r2SCANh gives trigonal GaHfSe3 (No. 164) a net magnetization of 0.00 μ_B/atom.

DFT-r2SCAN predicts that orthorhombic Ta2WAu (No. 67) has a net magnetization of 0.00 μ_B/atom.

DFT-r2SCAN predicts that trigonal Ni48Ag13Ge18 (No. 147) (remark: the magnetic order is undecided) has a net magnetization of 0.02 μ_B/atom.

r2SCAN+rVV10 predicts that Rb3Mg2BrCl6 (I4/mmm) has a net magnetization of 0.00 μ_B/atom.

r2SCAN+rVV10 predicts that Mg2Cd3Se5 (I-4m2) has a net magnetization of 0.00 μ_B/atom.

DFT-r2SCAN gives Hf10TaNbSi20As4 (P-1) a net magnetization of 0.00 μ_B/atom.

r2SCAN+U predicts that triclinic NaBa8Cu3(AsO4)7(SO4) (No. 1) (remark: the magnetic order is undecided) has a net magnetization of 0.02 μ_B/atom.

DFT-HSE06 gives tetragonal ZnNi3O4 (No. 139) a net magnetization of 0.00 μ_B/atom.

DFT-r2SCAN predicts that hexagonal TbNi3GaB (No. 191) (remark: 4f moments left out) has a net magnetization of 0.00 μ_B/atom.

DFT-r2SCAN predicts that orthorhombic MnFe5Al4 (No. 47) has a net magnetization of 0.00 μ_B/atom.

DFT-r2SCAN gives Ca39RuO40 (P4/m) a net magnetization of 0.00 μ_B/atom.

r2SCAN+U gives cubic Cs2CoF6 (No. 225) (remark: the magnetic order is undecided) a net magnetization of 0.11 μ_B/atom.

DFT-r2SCAN predicts that monoclinic W5Mo7 (No. 10) has a net magnetization of 0.00 μ_B/atom.

DFT-r2SCAN predicts that alpha-GeTe (R3m) has a net magnetization of 0.00 μ_B/atom.

DFT-r2SCAN predicts that monoclinic BaCaU2Pt4 (No. 13) has a net magnetization of 0.00 μ_B/atom.

DFT-HSE06 predicts that orthorhombic Ho2MgGeO6 (No. 26) (remark: 4f moments left out) has a net magnetization of 0.00 μ_B/atom.

DFT-HSE06 predicts that monoclinic La6Sc4Al5SiO23N (No. 5) has a net magnetization of 0.00 μ_B/atom.

DFT-r2SCAN gives zinc-blende ScP a net magnetization of 0.00 μ_B/atom.

DFT-r2SCAN predicts that tetragonal Sc9Os6Te2 (No. 99) (remark: the magnetic order is undecided) has a net magnetization of 0.00 μ_B/atom.

DFT-HSE06 predicts that orthorhombic ordered Mg0.75Cd0.25S (No. 31) has a net magnetization of 0.00 μ_B/atom.

DFT-r2SCAN gives La4AlN3 (I4mm) a net magnetization of 0.00 μ_B/atom.

DFT-PBEsol predicts that rhombohedral Zr19Te20 (No. 160) has a net magnetization of 0.00 μ_B/atom.

DFT-r2SCAN predicts that triclinic SrLa8Zr7N16 (No. 2) has a net magnetization of 0.00 μ_B/atom.

r2SCAN+rVV10 gives cubic Nb3Sb4Te3 (No. 229) a net magnetization of 0.00 μ_B/atom.